Calculated properties

the reaction CH3C(C)C(C)CHCHCC* → CH2C(C)C(C)CHCHCC* + H* on Ru(0001) by rev-vdW-DF2 -> length of the breaking C-H bond in the transition state 1.45 Å, abs(ν_imag) at the TS, rigid slab 721 cm^-1, Q_ads^TS (Bader, net) -1.70 e, zero-point energy correction to the forward activation energy -0.16 eV